Computed values

a shorted MIM structure with iridium-terminated IrAl(001) plates and a (001)-oriented P4mm BaTiO3 insulator (t_FE = 17 cation layers, TiO2-terminated, IrAl (CsCl type) strained to the FE lattice, sharp interfaces, single domain, layer index starting at the interface at the tail of P) was studied in r²SCAN+rVV10 (remark: not checked against measurements; the electrode is strained by up to 6.2%), where its density of states at the Fermi level in cation plane 1 equals 0.098 per eV per cation, its density of states at the Fermi level in cation plane 2 equals 0.0023 per eV per cation, its density of states at the Fermi level in cation plane 3 equals 0.011 per eV per cation, its density of states at the Fermi level in cation plane 4 equals 0.00015 per eV per cation, its density of states at the Fermi level in cation plane 5 equals 0.0020 per eV per cation and its density of states at the Fermi level in cation plane 6 equals 3.9e-05 per eV per cation.
a wurtzite-phase AlN(0001) layer between two molybdenum (111) contacts held at the same potential (8 cation planes thick, bcc Mo strained to fit the film, abrupt single-domain model, planes counted from the interface that the polarization points away from) was studied in r²SCAN+rVV10 (remark: not checked against measurements; an electrode reconstructed), where its density of states at the Fermi level in cation plane 1 equals 0.0047 per eV per cation, its density of states at the Fermi level in cation plane 2 equals 0.00048 per eV per cation, its density of states at the Fermi level in cation plane 3 equals 5e-05 per eV per cation, its density of states at the Fermi level in cation plane 4 equals 1.1e-05 per eV per cation, its density of states at the Fermi level in cation plane 5 equals 5.9e-05 per eV per cation and its density of states at the Fermi level in cation plane 6 equals 0.00046 per eV per cation.
Within r²SCAN+rVV10, a short-circuited capacitor of tetragonal P4mm BaTiO3(001) with TiN(001) electrodes (17 cation planes thick, ending in BaO, rock-salt TiN strained to fit the film, abrupt single-domain model, planes counted from the interface that the polarization points away from) (remark: not checked against measurements; the electrode is strained by up to 6.1%) is found to have a density of states at the Fermi level in cation plane 1 of 0.021 per eV per cation, a density of states at the Fermi level in cation plane 2 of 0.18 per eV per cation, a density of states at the Fermi level in cation plane 3 of 0.0039 per eV per cation, a density of states at the Fermi level in cation plane 4 of 0.55 per eV per cation, a density of states at the Fermi level in cation plane 5 of 0.0055 per eV per cation and a density of states at the Fermi level in cation plane 6 of 0.36 per eV per cation.
Within r²SCAN+rVV10, a shorted capacitor of wurtzite GaN (0001) between RhAl(110) electrodes (8 cation planes thick, CsCl-type RhAl strained to fit the film, abrupt single-domain model, planes counted from the interface that the polarization points away from) (remark: not checked against measurements; the electrode is strained by up to 7.4%) is found to have a density of states at the Fermi level in cation plane 1 of 0.013 per eV per cation, a density of states at the Fermi level in cation plane 2 of 0.0015 per eV per cation, a density of states at the Fermi level in cation plane 3 of 0.00023 per eV per cation, a density of states at the Fermi level in cation plane 4 of 6.4e-05 per eV per cation, a density of states at the Fermi level in cation plane 5 of 0.00013 per eV per cation and a density of states at the Fermi level in cation plane 6 of 0.0011 per eV per cation.
Within r²SCAN+rVV10, a tetragonal BaTiO3(001) film (space group P4mm) between two short-circuited NiO2-terminated LaNiO3(001) electrodes (17 cation planes thick, ending in BaO, cubic perovskite LaNiO3 strained to fit the film, abrupt single-domain model, planes counted from the interface that the polarization points away from) (remark: not checked against measurements) is found to have a density of states at the Fermi level in cation plane 1 of 0.0092 per eV per cation, a density of states at the Fermi level in cation plane 2 of 0.015 per eV per cation, a density of states at the Fermi level in cation plane 3 of 0.0018 per eV per cation, a density of states at the Fermi level in cation plane 4 of 0.0019 per eV per cation, a density of states at the Fermi level in cation plane 5 of 0.00021 per eV per cation and a density of states at the Fermi level in cation plane 6 of 0.00026 per eV per cation.
a short-circuited Mo(001)/Hf0.5Zr0.5O2(001)/Mo(001) capacitor with the film in the ferroelectric Pca2_1 phase (8 cation planes thick, ordered alloy, bcc Mo strained to fit the film, abrupt single-domain model, polarization counted from cubic fluorite, planes counted from the interface that the polarization points away from) was studied in r²SCAN+rVV10 (remark: not checked against measurements; the electrode is strained by up to 5.6%), where its density of states at the Fermi level in cation plane 1 equals 0.11 per eV per cation, its density of states at the Fermi level in cation plane 2 equals 0.0060 per eV per cation, its density of states at the Fermi level in cation plane 3 equals 0.00039 per eV per cation, its density of states at the Fermi level in cation plane 4 equals 3.4e-05 per eV per cation, its density of states at the Fermi level in cation plane 5 equals 6e-05 per eV per cation and its density of states at the Fermi level in cation plane 6 equals 0.00074 per eV per cation.
Within r²SCAN+rVV10, a shorted metal-ferroelectric-metal structure of Pca2_1 Hf0.5Zr0.5O2(001) with Ti-terminated TiN(111) as top and bottom electrodes (8 cation planes thick, ordered alloy, rock-salt TiN strained to fit the film, abrupt single-domain model, polarization counted from cubic fluorite, polarized from bottom to top, with one O vacancy between cation planes 1 and 2 from the bottom, on a site that is threefold in the bulk, one per 79 Å², neutral cell, planes counted from the interface that the polarization points away from) (remark: not checked against measurements; the film became distorted at an interface) is found to have a density of states at the Fermi level in cation plane 1 of 0.25 per eV per cation, a density of states at the Fermi level in cation plane 2 of 0.030 per eV per cation, a density of states at the Fermi level in cation plane 3 of 0.0038 per eV per cation, a density of states at the Fermi level in cation plane 4 of 0.00047 per eV per cation, a density of states at the Fermi level in cation plane 5 of 0.0012 per eV per cation and a density of states at the Fermi level in cation plane 6 of 0.015 per eV per cation.
a shorted capacitor of wurtzite Al0.67Sc0.33N (0001) between Ti-ended TiC(111) electrodes (8 cation planes thick, ordered alloy with zigzag chains of the rarer cation, rock-salt TiC strained to fit the film, abrupt single-domain model, planes counted from the interface that the polarization points away from) was studied in r²SCAN+rVV10 (remark: not checked against measurements; the electrode is strained by up to 7.1%), where its density of states at the Fermi level in cation plane 1 equals 0.086 per eV per cation, its density of states at the Fermi level in cation plane 2 equals 0.0087 per eV per cation, its density of states at the Fermi level in cation plane 3 equals 0.0021 per eV per cation, its density of states at the Fermi level in cation plane 4 equals 0.00051 per eV per cation, its density of states at the Fermi level in cation plane 5 equals 0.0013 per eV per cation and its density of states at the Fermi level in cation plane 6 equals 0.0080 per eV per cation.
a short-circuited capacitor of tetragonal P4mm KNbO3(001) with TiN(001) electrodes (17 cation planes thick, ending in KO, rock-salt TiN strained to fit the film, abrupt single-domain model, polarity named as it started, planes counted from the interface that the polarization points away from) was studied in r²SCAN+rVV10 (remark: not checked against measurements; the electrode is strained by up to 6.0%; the film lost most of its polarization as it relaxed), where its density of states at the Fermi level in cation plane 1 equals 0.015 per eV per cation, its density of states at the Fermi level in cation plane 2 equals 0.52 per eV per cation, its density of states at the Fermi level in cation plane 3 equals 0.0055 per eV per cation, its density of states at the Fermi level in cation plane 4 equals 0.38 per eV per cation, its density of states at the Fermi level in cation plane 5 equals 0.0055 per eV per cation and its density of states at the Fermi level in cation plane 6 equals 0.47 per eV per cation.